Simulation summary

Ti3Sn (space group Pm-3m); r²SCAN+rVV10; DOS within ~0.4 eV of E<sub>F</sub>: 1.342 states/eV per atom
D03-ordered CoFe<sub>3</sub>; PBEsol; DOS within ~0.4 eV of E<sub>F</sub>: 0.750 states/eV per atom; spin polarization around the Fermi energy: 4.73 %; largest atomic spin magnetic moment: 2.523 μB; spin-orbit-induced magnetic anisotropy energy (positive for an easy axis): 0.000 meV per atom; MAE density (easy axis if positive): 0.000 MJ/m³; orbital moment of the most magnetic element: 0.048 μB
NiLiK<sub>2</sub>F<sub>6</sub> (space group Fm-3m), Cs replacing K, 1 in 6; PBEsol (remark: doubtful); DOS within ~0.4 eV of E<sub>F</sub>: 0.255 states/eV per atom; spin polarization around the Fermi energy: 82.76 %; total spin magnetic moment of the cell: 3 μB
Ga<sub>2</sub>Ba<sub>3</sub>Ge<sub>2</sub> (space group Immm), Sn replacing Ga, 1 in 10; PBEsol; DOS within ~0.4 eV of E<sub>F</sub>: 0.464 states/eV per atom
Ni<sub>4</sub>Ti<sub>7</sub>Sc (space group Cm), far pair; LDA; DOS within ~0.4 eV of E<sub>F</sub>: 1.427 states/eV per atom
Cu<sub>3</sub>YMg<sub>3</sub> (space group P6<sub>3</sub>/m); PBEsol; DOS within ~0.4 eV of E<sub>F</sub>: 0.471 states/eV per atom; Voigt–Reuss–Hill shear modulus: 21.38 GPa; E<sub>Hill</sub>: 56.70 GPa; elastic stiffness c11: 64.15 GPa; elastic stiffness c12: 35.83 GPa; elastic stiffness c13: 59.68 GPa
Hf2Rh (space group Fd-3m), neutral Hf-on-Rh antisite, 24-atom cell; WC; DOS within ~0.4 eV of E<sub>F</sub>: 0.882 states/eV per atom
FeRu<sub>2</sub>HfC (space group P4/mmm), neutral interstitial N atom, 30-atom cell; AM05; DOS within ~0.4 eV of E<sub>F</sub>: 0.562 states/eV per atom
Nb<sub>2</sub>TaTiC<sub>3</sub> (space group R3m); AM05; DOS within ~0.4 eV of E<sub>F</sub>: 0.465 states/eV per atom
NiCo<sub>3</sub> (space group I4/mmm); PBEsol; DOS within ~0.4 eV of E<sub>F</sub>: 1.068 states/eV per atom; spin polarization around the Fermi energy: -64.31 %; largest atomic spin magnetic moment: 1.693 μB
AlHf<sub>4</sub>P (space group P4/mcc); MVS; DOS within ~0.4 eV of E<sub>F</sub>: 0.493 states/eV per atom
Ir<sub>3</sub>Ru<sub>3</sub>V<sub>2</sub> (space group Pm), neutral Ir vacancy (site 1 of 3), 32-atom cell; PBEsol; DOS within ~0.4 eV of E<sub>F</sub>: 0.957 states/eV per atom
Ti2ZnN (space group P63/mmc), Si substituting for Zn, 12.5% Si; LDA; DOS within ~0.4 eV of E<sub>F</sub>: 0.508 states/eV per atom
Al<sub>3</sub>RhNb<sub>2</sub> (space group P6<sub>3</sub>/mmc), neutral antisite Nb on the Rh sublattice, 36-atom cell; TASK; DOS within ~0.4 eV of E<sub>F</sub>: 0.544 states/eV per atom
HfTi<sub>2</sub>CN<sub>2</sub> (space group P-3m1), O replacing N (site 3 of 3), 1 in 16; PBEsol; DOS within ~0.4 eV of E<sub>F</sub>: 0.336 states/eV per atom
PtNb (space group P4/mmm), neutral interstitial H atom, 32-atom cell; BEEF-vdW; DOS within ~0.4 eV of E<sub>F</sub>: 0.625 states/eV per atom
VTi<sub>3</sub>Zr<sub>2</sub>C<sub>6</sub> (space group P4/mmm), Ta replacing Ti (site 2 of 2), 1 in 12; r2SCAN; DOS within ~0.4 eV of E<sub>F</sub>: 0.269 states/eV per atom
PdLa (space group Pnma), Zr replacing La, 12.5% Zr; HSE06; DOS within ~0.4 eV of E<sub>F</sub>: 0.602 states/eV per atom
pyrite-type PdF<sub>2</sub>, Sb replacing Pd, 1 in 8; optB88-vdW; DOS within ~0.4 eV of E<sub>F</sub>: 0.544 states/eV per atom
AlCu<sub>14</sub>Au (space group Amm2), neutral antisite Au on the Cu sublattice (site 2 of 7), 48-atom cell; AM05; DOS within ~0.4 eV of E<sub>F</sub>: 0.301 states/eV per atom
AuNiCa<sub>2</sub>N (space group P4/mmm); LDA; DOS within ~0.4 eV of E<sub>F</sub>: 0.494 states/eV per atom
Al<sub>6</sub>ZrHf<sub>3</sub>Sc<sub>2</sub> (space group Imm2); HSE06; DOS within ~0.4 eV of E<sub>F</sub>: 0.581 states/eV per atom
Mg3Zn8Al (space group R3m), Ga substituting for Al, 1 in 4; r2SCAN (remark: doubtful); DOS within ~0.4 eV of E<sub>F</sub>: 0.247 states/eV per atom
SnNbS<sub>2</sub>Se<sub>2</sub> (space group P-3m1), Bi replacing Sn, 1 in 4; r²SCAN+D3(BJ); DOS within ~0.4 eV of E<sub>F</sub>: 0.372 states/eV per atom